DFT results

At the GGA-PBE level, neutral P(Ga) (next to 1 P and 3 Sb) in Ga3PAsSb (space group P3m1) (24-atom simulation cell, with respect to the elemental phases) shows a defect formation energy of 1.5 eV.
At the GGA-PBE level, neutral V(Mn) in MnAu2 (space group I4/mmm) (Mn-rich environment, 27 atoms per supercell) shows a defect formation energy of 1.1 eV.
According to GGA-PBE, neutral Li(P) in KLi2PS4 (space group I-42m) (32-atom simulation cell, with respect to the elemental phases) has a defect formation energy of 2.5 eV.
According to GGA-PBE, neutral V(Al) in Ga3AlP3As (space group R3m) (32-atom simulation cell, with respect to the elemental phases) has a defect formation energy of 4.4 eV.
According to r2SCAN meta-GGA, neutral V(N) (site 4 of 8) in ordered Si0.5Ge2.5N4 (space group Pm) (28-atom simulation cell, with respect to the elemental phases) (remark: doubtful: it includes the strain energy of another functional's geometry) has a defect formation energy of 3.0 eV.
At the MACE-MPA-0 (machine-learned potential) level, neutral V(Nb) (site 2 of 2) in HfTaNb2N4 (space group P3m1) (32-atom simulation cell, with respect to the elemental phases) shows a defect formation energy of 2.0 eV.
According to DFT-LDA, a neutral N vacancy (site 1 of 8) in ZrGe2Si3N8 (space group Pm) (42-atom cell, from the pure elements) (remark: doubtful: it includes the strain energy of another functional's geometry) has a defect formation energy of 4.0 eV.
According to vdW-DF2, a neutral Cd vacancy in a sheet of MgCdCl4 (24-atom cell, from the pure elements) (remark: doubtful: it includes the strain energy of another functional's geometry) has a defect formation energy of 5.3 eV.
At the MACE-MPA-0 (machine-learned potential) level, neutral Cu(i) in cubic magnesium silicide (Si-rich environment, 24 atoms per supercell) shows a defect formation energy of 0.7 eV.
At the PBE+D3(BJ) level, a neutral S-on-Mo antisite (site 1 of 2) in NbWMo2S8 (space group Pmm2) (24-atom cell, from the pure elements) shows a defect formation energy of 5.6 eV.
According to MACE-MPA-0 (machine-learned potential), neutral V(Ga) in Cu2InGaO4 (space group P-3m1) (32-atom simulation cell, with respect to the elemental phases) has a defect formation energy of 5.6 eV.
According to GGA-PBE, neutral V(Hf) in rock-salt hafnium monocarbide (Hf-rich environment, 32 atoms per supercell) has a defect formation energy of 9.0 eV.
According to LAK, neutral Mg(Pb) in magnesium plumbide (space group P-3m1) (Mg-rich environment, 27 atoms per supercell) (remark: doubtful: it includes the strain energy of another functional's geometry) has a defect formation energy of 0.1 eV.
At the r2SCAN meta-GGA level, neutral Sb(i) in K2Sb2ZrS6 (space group P-3) (33-atom simulation cell, with respect to the elemental phases) (remark: doubtful: it includes the strain energy of another functional's geometry) shows a defect formation energy of 2.9 eV.
According to SevenNet-l3i5 (machine-learned potential), neutral Se(i) in B1 calcium selenide (Se-rich environment, 32 atoms per supercell) (remark: doubtful) has a defect formation energy of 2.0 eV.
At the PET-OMat-S (machine-learned potential) level, a neutral N vacancy (site 2 of 2) in Ti4CN3 (space group P-3m1) (32-atom cell, from the pure elements) shows a defect formation energy of 3.0 eV.